Formula & Symmetry & System & Method & Remark & Result \\
\hline
orthorhombic ZrZnInAl & Pmmm & - & HSE06 & - & density of states within about 0.4 eV of the Fermi energy 0.227 states/eV per atom \\
Zr2Ta2MoC5 & Imm2 & (010) surface, 4.5 Å film & vdW-DF3-opt1 & - & theoretical electronic band gap 0.00 eV \\
hexagonal Ni$_{6}$CuGe & P$\bar{6}$m2 & Pt substituting for Ni (site 1 of 2), 1 in 18 & rVV10 & - & density of states within about 0.4 eV of the Fermi energy 1.210 states/eV per atom; spin polarisation in the vicinity of the Fermi level -27.31 %; total spin magnetic moment of the cell 4.867 Bohr magnetons; maximum local spin moment 0.357 Bohr magnetons \\
orthorhombic In$_{8}$Al$_{2}$AsPSb$_{8}$ & C222 & - & r2SCAN & - & mean atomic volume 32.3 Å³/atom \\
orthorhombic ScTeI & Pmmn & isolated sheet, 3 layers & rVV10 & - & ionisation energy 5.34 eV \\
spinel Mg$_{2}$VO$_{4}$ & - & Pd substituting for vanadium, 1 in 4 & HSE06 & - & spin polarisation in the vicinity of the Fermi level -2.86 %; total spin magnetic moment of the cell 5 Bohr magnetons; maximum local spin moment 1.609 Bohr magnetons \\
tetragonal PdAu$_{3}$Cu$_{4}$Sn$_{4}$ & I4mm & - & PBEsol & - & 589 nm reflectivity 73.52 %; index of refraction at 589 nm 1.890; absorption index k at 589 nm 4.494; index of refraction at 193 nm 0.950; absorption index k at 193 nm 1.835 \\
pyrochlore La$_{2}$Zr$_{2}$O$_{7}$ & - & C substituting for O (next to 4 La), 1 in 28 & MACE-MPA-0 (machine-learned potential) & - & substitutional energy 8.90 eV \\
orthorhombic InGa$_{3}$P$_{3}$As & Amm2 & neutral missing As atom, 32-atom cell, from the pure elements & AM05 & doubtful: it includes the strain energy of another functional's geometry & defect formation energy 3.38 eV \\
Pd12Au3Bi & P4/mmm & neutral Au-on-Pd antisite (site 1 of 5), 32-atom cell, from the pure elements & PET-OMAD-S (machine-learned potential) & - & defect formation energy -0.16 eV \\
ScAgTe2O8 & Cmmm & (010) surface, 10.7 Å film & HSEsol & - & theoretical electronic band gap 1.05 eV \\
CuIn2Sn2 & C2/c & (110) surface, 11.2 Å film & HSE06 & doubtful: it includes the strain energy of another functional's geometry & surface energy γ 0.48 J m⁻² \\
IrGa4Al & I4/mcm & Si substituting for Ga, 1 in 16 & HSE06 & doubtful & density of states within about 0.4 eV of the Fermi energy 0.262 states/eV per atom \\
orthorhombic MoO$_{3}$ & Pnna & neutral F interstitial, 32-atom cell, O-rich & PBEsol & - & defect formation energy 0.66 eV \\
SrCaMgP$_{2}$ & - & (110)-oriented film, about 8 Å thick (on the ordered crystal's own axes), with Ba for the outermost Ca & PBEsol & - & mean nearest-neighbour (NN) spacing 2.664 Å; vertical height h between the lowest and highest atoms 8.557 Å; shortest interatomic distance between a substituted site and the remainder of the film 2.899 Å \\
rhombohedral Sr$_{2}$PdAl & R3m & neutral Al-on-Pd antisite defect, 28-atom cell & HSE06 & doubtful & density of states within about 0.4 eV of the Fermi energy 0.705 states/eV per atom \\